DFT results

At the ωB97X-D3(BJ) level, gaseous VOCl⁻ (quartet, anion of: chlorooxovanadium) shows a ZPE of 0.086 eV.
At the ωB97X-D3(BJ) level, gaseous AlCl2(NCO)⁻ (doublet, anion of: dichloro(isocyanato)aluminium) shows a ZPE of 0.439 eV, an ω_min (harmonic) of 28 cm^-1 and a maximum harmonic wavenumber ν̃_max of 2352 cm^-1.
According to ωB97X-D3(BJ), gaseous Si2H5Cl⁻ (doublet, anion of: chlorodisilane) has a ZPE of 1.106 eV, an ω_min (harmonic) of 99 cm^-1 and a maximum harmonic wavenumber ν̃_max of 2146 cm^-1.
According to ωB97X-D3(BJ), gaseous SiMe(NEt2) (name: (diethylamido)(methyl)silicon) has a ZPE of 4.831 eV.
At the ωB97X-D3(BJ) level, gaseous GeMe3(NEt2)⁺ (doublet, cation of: (diethylamino)trimethylgermane) shows a ZPE of 6.835 eV.
According to ωB97X-D3(BJ), gaseous RuF2(CO)⁺ (quartet, cation of: carbonyldifluororuthenium) has a ZPE of 0.335 eV, an ω_min (harmonic) of 100 cm^-1 and a maximum harmonic wavenumber ν̃_max of 2360 cm^-1.
At the ωB97X-D3(BJ) level, gaseous GeMe(OMe)3 (name: trimethoxy(methyl)germane) shows a ZPE of 4.463 eV.
According to ωB97X-D3(BJ), gaseous Mg(NEt2)(OH)⁺ (doublet, cation of: (diethylamido)(hydroxo)magnesium) has a ZPE of 4.082 eV.
According to ωB97X-D3(BJ), gaseous MoCpH⁻ (sextet, anion of: (cyclopentadienyl)hydridomolybdenum) has a ZPE of 2.359 eV.
At the ωB97X-D3(BJ) level, gaseous TiMe2 (name: dimethyltitanium) shows a ZPE of 1.826 eV.
According to ωB97X-D3(BJ), gaseous IrO4 (name: iridium tetroxide) has a ZPE of 0.333 eV, an ω_min (harmonic) of 213 cm^-1 and a maximum harmonic wavenumber ν̃_max of 1025 cm^-1.
According to ωB97X-D3(BJ), gaseous GeH2I (name: iodogermyl radical) has a ZPE of 0.406 eV.